compound & symmetry & system & theory & remark & result \\
\hline
Sc3SeBr7 & P3m1 & - & r²SCAN+rVV10 & - & energy above hull 19 meV/atom; cohesive energy 4.28 eV/atom; density 4.07 g/cm³ \\
(100) Au3Tm surface & #59 & outermost layer Au3Tm, subsurface Au3Tm & r²SCAN & - & work function 4.19 eV \\
Ca3AsN & Pnma & (001) surface, ending in 2 Ca over Ca, from the bulk band edges & HSE & - & electron affinity 0.43 eV \\
(110) Ga4CaBaO8 surface & #44 & outermost layer half a plane of Ba, subsurface GaO, from the bulk band edges & r²SCAN & - & ionization energy 6.68 eV \\
β-trisilicon tetranitride & - & complex of a Ge atom occupying a Si lattice site and a B atom occupying a Si lattice site & r²SCAN & - & transition level above valence band (0/-1) 0.38 eV \\
Y3GaS6 & Cmc21 & - & r²SCAN & - & formation energy -2.02 eV per atom \\
wurtzite gallium(III) nitride & #186 & complex of an interstitial Be atom and a Zn atom occupying a Ga lattice site & HSE & - & binding energy (positive if they attract) (Zn_Ga(-1) + Be_i(+2) → Zn_Ga–Be_i(+1)) 1.47 eV \\
Sn2InBi3Se8 & #12 & interstitial H atom, optimal growth conditions for forming the defect & r²SCAN+rVV10 with HSE06 band edges & - & formation energy with Fermi level in mid gap 1.08 eV \\
ZrHfCa2O6 & #14 & excess electron self-trapped as a small polaron & r²SCAN & - & trapping energy 0.20 eV; level below conduction band 1.02 eV; distortion energy 0.82 eV \\
Al2GaN3 & #9 & N-on-Al antisite defect, Wyck. 4a, frac. coords. 0.5 0.08 0.5 & r²SCAN with HSE06 band edges & further charges may be stable & unpaired electrons (charge +2) 0.00; unpaired electrons (charge +1) 1; unpaired electrons (charge -1) 1; unpaired electrons (charge -2) 0.00 \\
(111) cubic Laves phase Ir2Tm surface & - & outermost layer half a plane of Ir, subsurface Tm & r²SCAN & - & work function 3.14 eV \\
cubic antiperovskite Ca3GeO & - & F atom occupying an O lattice site, optimal growth conditions for forming the defect & r²SCAN with HSE06 band edges & - & formation energy with Fermi level at valence band top (charge +1) 0.54 eV; formation energy with Fermi level at valence band top (charge 0) 1.02 eV \\
CdHgTe2 & #156 & Te-on-Cd antisite defect & HSE & further charges may be stable & transition level above valence band (+2/+1) 0.08 eV; transition level below conduction band (+2/+1) 0.53 eV; transition level above valence band (+1/0) 0.20 eV; transition level below conduction band (+1/0) 0.41 eV \\
parawollastonite (monocalcium silicate) & #14 & P atom occupying a Si lattice site, Wyckoff position 4e at (0.23, 0.16, 0.91) & DD-RSH-CAM & - & transition level above valence band (+1/-1) 7.17 eV; transition level below conduction band (+1/-1) 1.95 eV \\
ZnMn2Se4 & Fd-3m & - & r²SCAN & - & volume 21.6 Å³ per atom \\
(100) AlPdY surface & #62 & outermost layer Y, subsurface Al & r²SCAN & - & work function 2.86 eV \\
BiSb3Te6 & #166 & Bi-on-Sb antisite defect, optimal growth conditions for forming the defect & r²SCAN+rVV10 with HSE06 band edges & - & formation energy with Fermi level in mid gap 0.00 eV \\
RbI3 & Pnma & Se on I's site, site 4c at 0.13 0.25 0.54 & r²SCAN+rVV10 with HSE06 band edges & - & emission width at 300 K (electron capture at charge 0) 0.43 eV \\
TiPtGa & P63/mmc & neutral Ga vacancy, Ga-rich & r²SCAN & - & formation energy 2.14 eV \\
Zr7Ba2O16 & #148 & Cl atom occupying an O lattice site, on the 18f position with (x, y, z) = (0.01, 0.27, 0.96) & r²SCAN with HSE06 band edges & further charges may be stable & emission width at 300 K (hole capture at charge 0) 0.63 eV \\
(0001) Sn2Ti6O surface & #164 & outermost layer half a plane of O, subsurface Sn & r²SCAN & - & work function 4.25 eV \\
In2O3 & Pbcn & V on In's site, in the growth that favours it most & r²SCAN with HSE06 band edges & further charges may be stable & formation energy with Fermi level in mid gap -1.84 eV \\
(101) In2BiS4 surface & #74 & outermost layer half a plane of In, subsurface In and 4 S & r²SCAN+rVV10 & - & outer atoms move out from slab middle (In) 0.25 Å \\
(210) InLa2Ge2 surface & #127 & outermost layer half a plane of In, subsurface Ge & r²SCAN & - & surface energy 0.82 J/m² \\